First-principles data

r2SCAN+U gives TiMg2O3 (space group Immm) a maximum local magnetic moment of 1.28 μB, a Js of 0.00 T and a ferromagnetic stabilization energy relative to the lowest competing magnetic order of -50 meV per magnetic atom.

DFT (r2SCAN) gives WNi3Cu2 (space group P21/m) a computed VBM–CBM gap of 0.00 eV.

r2SCAN+rVV10 gives Sr2VO4F (space group P21/c) a mass per unit volume of 4.19 g cm⁻³, a decomposition energy (negative if stable) of 21 meV/atom and an atomisation energy per atom of 6.01 eV per atom.

the RPA on formation and cohesion (on r2SCAN's orbitals) gives CaC2 (space group I4/mmm) an E_f (RPA) of -0.23 eV per atom and an atomisation energy per atom within the random phase approximation (RPA) of 5.48 eV per atom. As measured, CaC2 (I4/mmm) has a formation enthalpy of -59.8 kJ/mol (C11, 298 K).

hybrid DFT (HSE06) predicts that Nb12Ta2Na7K7O28 (space group P-3) has a computed VBM–CBM gap of 2.18 eV.

DFT (r2SCAN) gives VGaAg4O6 (space group Pmn2_1) a mass per unit volume of 6.19 g cm⁻³.

r2SCAN+U predicts that MnSO3 (space group R-3) has a magnetic moment of 0.00 μ_B/atom.

DFT (r2SCAN) gives PbHgPd2 (space group Fm-3m) a formation energy per atom of -0.20 eV per atom.

r2SCAN+rVV10 gives WAu2SiTe5 (space group P-1) a mass per unit volume of 8.24 g cm⁻³, a decomposition energy (negative if stable) of 99 meV/atom, an atomisation energy per atom of 3.73 eV per atom and a N(EF) of 0.21 per eV per atom.

hybrid DFT (HSE06) predicts that PbF3 (space group Fm-3m) has a computed VBM–CBM gap of 0.00 eV.

r2SCAN+rVV10 gives MoCrGaTe4 (space group P-1) a mean atomic volume of 28.0 Å^3/atom.

DFT (PBEsol) predicts that the (101) surface plane of Ti3BO (space group Pnma) has a surface energy per unit area of 2.61 J/m^2.

DFT (r2SCAN) gives ZrMo2O8 (space group C2/c) a magnetic moment of 0.00 μ_B/atom.

DFT (r2SCAN) predicts that BePt2Si (space group Pmn2_1) has a magnetic moment of 0.00 μ_B/atom.

DFT (r2SCAN) gives InPd6NiTe (space group C2/m) a computed VBM–CBM gap of 0.00 eV.

DFT (r2SCAN) predicts that Hf2TaC (space group C2) has a formation energy per atom of -0.54 eV per atom.

DFT (r2SCAN) predicts that Zn2Ru4Mn2Mo2TiSb (space group I4/mmm) has a magnetic moment of 0.00 μ_B/atom.

DFT (r2SCAN) predicts that the (0001) surface plane of ilmenite-type VCuO3 (space group R-3) has a surface energy per unit area of 0.54 J/m^2.

r2SCAN+rVV10 gives Ag2Zn3SiAs4 (space group Pmma) a mass per unit volume of 6.09 g cm⁻³, a decomposition energy (negative if stable) of 53 meV/atom, an atomisation energy per atom of 2.98 eV per atom and a N(EF) of 0.13 per eV per atom.

r2SCAN+rVV10 predicts that IrGd2O5 (space group P4/ncc) has a formation energy per atom of -2.72 eV per atom.

DFT (r2SCAN) predicts that Cr5B (space group P-3m1) has a formation energy per atom of 0.16 eV per atom.

DFT (r2SCAN) gives YSc4N5 (space group P63/mmc) a mass per unit volume of 3.96 g cm⁻³, a decomposition energy (negative if stable) of 161 meV/atom and an atomisation energy per atom of 6.39 eV per atom.

DFT (r2SCAN) predicts that the (107) surface of Fe6CoPt2 (space group I4/mmm) has a surface energy per unit area of 2.13 J/m^2.

hybrid DFT (HSE06) gives AlSc3Fe3MnY8O24 (space group Cc) a computed VBM–CBM gap of 2.69 eV.